DFT results

| Crystal | Space group | Theory | Result |
|---|---|---|---|
| NbB3 | R-3m | hybrid DFT (HSE06) | elastic constant C33 427.8 GPa; elastic constant C44 194.9 GPa; Poisson's ratio (Hill average) 0.182; longitudinal speed of sound in a polycrystal 9.914 km/s; transverse speed of sound in a polycrystal 6.180 km/s; elastic Debye temperature 947.0 K |
| beryllium silver vanadium oxide (BeAgVO4) | I-4, No. 82 | DFT (PBEsol) | elastic constant C33 102.7 GPa; elastic constant C44 26.89 GPa; Poisson's ratio (Hill average) 0.335; longitudinal speed of sound in a polycrystal 5.222 km/s; transverse speed of sound in a polycrystal 2.599 km/s; elastic Debye temperature 372.1 K |
| cadmium zinc selenide (Cd4ZnSe5) | I-4m2, No. 119 | LC-ωPBE | elastic constant C33 82.44 GPa; elastic constant C44 28.57 GPa; Poisson's ratio (Hill average) 0.354; longitudinal speed of sound in a polycrystal 3.986 km/s; transverse speed of sound in a polycrystal 1.892 km/s; elastic Debye temperature 212.8 K |
| Mg4Cd2S5Se | R3m, No. 160 | PBE0 | elastic constant C33 91.91 GPa; elastic constant C44 17.23 GPa; Poisson's ratio (Hill average) 0.349; longitudinal speed of sound in a polycrystal 5.098 km/s; transverse speed of sound in a polycrystal 2.458 km/s; elastic Debye temperature 284.6 K |
| SrAg3Ga intermetallic | I4mm, No. 107 | DFT (PBEsol) | elastic constant C33 74.44 GPa; elastic constant C44 13.07 GPa; Poisson's ratio (Hill average) 0.427; longitudinal speed of sound in a polycrystal 3.300 km/s; transverse speed of sound in a polycrystal 1.176 km/s; elastic Debye temperature 142.1 K |
| CsKLuInCl6 | R3 | DFT (PBEsol) | elastic constant C33 17.71 GPa; elastic constant C44 4.93 GPa; Poisson's ratio (Hill average) 0.377; longitudinal speed of sound in a polycrystal 2.587 km/s; transverse speed of sound in a polycrystal 1.149 km/s; elastic Debye temperature 121.1 K |
| Mg2HgZnTe4 | I-42m | DFT (PBEsol) | elastic constant C33 52.74 GPa; elastic constant C44 18.74 GPa; highest zone-centre vibration of the computed cell 260.1 cm⁻¹; Poisson's ratio (Hill average) 0.342; longitudinal speed of sound in a polycrystal 3.344 km/s; transverse speed of sound in a polycrystal 1.639 km/s |
| AlHf4N2Te | P-6m2, No. 187 | DFT (PBEsol) | elastic constant C33 272.5 GPa; elastic constant C44 111.6 GPa; Poisson's ratio (Hill average) 0.252; longitudinal speed of sound in a polycrystal 4.966 km/s; transverse speed of sound in a polycrystal 2.858 km/s; elastic Debye temperature 375.2 K |
| MgCd2S2Te | P3m1, No. 156 | PBEsol+D3 | elastic constant C33 82.40 GPa; elastic constant C44 10.31 GPa; Poisson's ratio (Hill average) 0.383; longitudinal speed of sound in a polycrystal 3.980 km/s; transverse speed of sound in a polycrystal 1.732 km/s; elastic Debye temperature 194.6 K |
| zirconium titanium vanadium carbide (Zr2Ti3VC6) | P4/mmm, No. 123 | DFT (PBEsol) | elastic constant C33 554.4 GPa; elastic constant C44 160.6 GPa; Poisson's ratio (Hill average) 0.218; longitudinal speed of sound in a polycrystal 9.191 km/s; transverse speed of sound in a polycrystal 5.518 km/s; elastic Debye temperature 823.6 K |
| Au5GeSb | P4/mmm, No. 123 | DFT (PBEsol) | elastic constant C33 163.8 GPa; elastic constant C44 30.03 GPa; Poisson's ratio (Hill average) 0.425; longitudinal speed of sound in a polycrystal 3.175 km/s; transverse speed of sound in a polycrystal 1.148 km/s; elastic Debye temperature 145.6 K |
| PtTiSe3Te | P3m1, No. 156 | rVV10 | elastic constant C33 46.73 GPa; elastic constant C44 15.94 GPa; Poisson's ratio (Hill average) 0.281 |
| Sr2Zn2GeSn | P-6m2 | hybrid DFT (HSE06) | elastic constant C33 55.35 GPa; elastic constant C44 31.18 GPa; Poisson's ratio (Hill average) 0.188; longitudinal speed of sound in a polycrystal 4.175 km/s; transverse speed of sound in a polycrystal 2.587 km/s; elastic Debye temperature 284.1 K |
| lanthanum scandium oxide (LaSc3O6) | R-3, No. 148 | DFT (PBEsol) | elastic constant C33 188.3 GPa; elastic constant C44 50.12 GPa; Poisson's ratio (Hill average) 0.292; longitudinal speed of sound in a polycrystal 7.120 km/s; transverse speed of sound in a polycrystal 3.858 km/s; elastic Debye temperature 534.5 K |
| Sr4Zn intermetallic | I4/mmm, No. 139 | DFT (PBEsol) | elastic constant C33 27.72 GPa; elastic constant C44 12.73 GPa; Poisson's ratio (Hill average) 0.224; longitudinal speed of sound in a polycrystal 3.100 km/s; transverse speed of sound in a polycrystal 1.849 km/s; elastic Debye temperature 175.6 K |
| Ba2RuZnN | P4/mmm | DFT (PBEsol) | elastic constant C33 286.9 GPa; elastic constant C44 21.03 GPa; Poisson's ratio (Hill average) 0.296; longitudinal speed of sound in a polycrystal 4.041 km/s; transverse speed of sound in a polycrystal 2.176 km/s; elastic Debye temperature 250.2 K |